DFT results

Formula	Space group	Case	Theory	Remark	Result
γ-Nb5Si3	-	Mn_Nb (8-fold site), 1 of 20 replaced	r2SCAN	-	electronic density of states near the Fermi level (within about 0.4 eV) 0.676 states/eV per atom; degree of spin polarisation around E_F 2.34 %; total magnetization of the cell 2.156 μ_B; largest single-site spin moment (m_max) 3.027 μ_B
Ag3AsO4	P-43n	Ti_As, 1 of 4 replaced	LDA	-	electronic density of states near the Fermi level (within about 0.4 eV) 0.406 states/eV per atom
WAu19Sn4	R3	-	MS-PBEl	-	electronic density of states near the Fermi level (within about 0.4 eV) 0.370 states/eV per atom
AlB2-type HfB2	-	Mo_Hf, 1 of 8 replaced	r2SCAN+SOC	-	electronic density of states near the Fermi level (within about 0.4 eV) 0.155 states/eV per atom
CuMn2Sn2	Pmma	Al_Sn (6-fold site), doped with 25% aluminum	HSE06	-	electronic density of states near the Fermi level (within about 0.4 eV) 0.344 states/eV per atom; degree of spin polarisation around E_F -18.13 %; total magnetization of the cell 15.3 μ_B; largest single-site spin moment (m_max) 4.181 μ_B
Sr8Cu7Pd	P-6m2	dopants far apart	AM05	-	electronic density of states near the Fermi level (within about 0.4 eV) 0.529 states/eV per atom
Ti4AuZn	P4/mmm	W_Ti (next to 8 Ti and 4 Zn), 1 of 16 replaced	r2SCAN+SOC	-	electronic density of states near the Fermi level (within about 0.4 eV) 0.742 states/eV per atom
InAu2Sb	Pm	-	HSE06	-	electronic density of states near the Fermi level (within about 0.4 eV) 0.346 states/eV per atom
Mn4GeS8	R-3m	neutral Ge interstitial, 26-atom cell	PBEsol	-	electronic density of states near the Fermi level (within about 0.4 eV) 0.558 states/eV per atom; degree of spin polarisation around E_F -37.12 %; total magnetization of the cell 21.04 μ_B; largest single-site spin moment (m_max) 3.144 μ_B
MgRhZn	Pm	-	HSE12+SOC	-	electronic density of states near the Fermi level (within about 0.4 eV) 0.193 states/eV per atom
Nb2CSi	P63/mmc	V substituting for Nb, 1 in 16	r2SCAN	-	electronic density of states near the Fermi level (within about 0.4 eV) 0.375 states/eV per atom
Ni5Al3	Cmmm	Au_Ni (next to 6 Al and 6 Ni), 1 of 20 replaced	r2SCAN+rVV10	-	electronic density of states near the Fermi level (within about 0.4 eV) 0.451 states/eV per atom
ZrTi5C6	P-3m1	neutral Ti vacancy (site 3 of 3), 48-atom cell	HSE06	doubtful: the cell's symmetry or starting geometry may have kept it from a lower structure	electronic density of states near the Fermi level (within about 0.4 eV) 0.184 states/eV per atom
Ru8PbB9	R3m	dopants far apart	HSE12+SOC	-	electronic density of states near the Fermi level (within about 0.4 eV) 0.193 states/eV per atom
PtPd3In4	R-3m	neutral Pd_In (next to 7 Pd and 1 Pt), 32-atom host supercell	r2SCAN+SOC	-	electronic density of states near the Fermi level (within about 0.4 eV) 0.340 states/eV per atom
Ti2AlC MAX phase	-	Sc_Ti, doped with 25% scandium	r2SCAN	-	electronic density of states near the Fermi level (within about 0.4 eV) 0.453 states/eV per atom
HfTi2In	P4/mmm	Zn_In, 1 of 8 replaced	r2SCAN	-	electronic density of states near the Fermi level (within about 0.4 eV) 1.087 states/eV per atom
Y5Ir4In	P4/mmm	neutral Y vacancy (4-fold site), 40-atom cell	r2SCAN-L	-	electronic density of states near the Fermi level (within about 0.4 eV) 0.493 states/eV per atom
WRh2Co	Ama2	neutral W_Co, 32-atom host supercell	PBEsol	-	electronic density of states near the Fermi level (within about 0.4 eV) 0.771 states/eV per atom; degree of spin polarisation around E_F -1.05 %; largest single-site spin moment (m_max) 0.451 μ_B
Ti2CN	P-1	-	LDA	-	electronic density of states near the Fermi level (within about 0.4 eV) 0.320 states/eV per atom
MgYRh	Pnma	-	LDA	-	electronic density of states near the Fermi level (within about 0.4 eV) 0.528 states/eV per atom
Sn2S3Te	P3m1	Sb_Te, 1 of 4 replaced	LDA	-	electronic density of states near the Fermi level (within about 0.4 eV) 0.283 states/eV per atom
ScHCl	R-3m	neutral V_Cl, 24-atom host supercell	rVV10	-	electronic density of states near the Fermi level (within about 0.4 eV) 0.248 states/eV per atom
TaNb2Ge6	C222	-	PBEsol	-	electronic density of states near the Fermi level (within about 0.4 eV) 0.346 states/eV per atom